First-principles data

When a C atom (bonded to H and C, and to Si of the surface; one of 2 alike) of intact adsorbed C2H2 on clean Si(100)-p(2×2) with buckled dimers (θ = 0.85 nm⁻²) is calculated with HSE06 ΔSCF on r2SCAN+rVV10 geometries (remark: not checked against measurements; less sure, as electrons probably drifted into a level that the hole pulls down), the core-level C 1s binding-energy shift (relative to C bonded to H and C in gaseous C2H2) is -2.58 eV.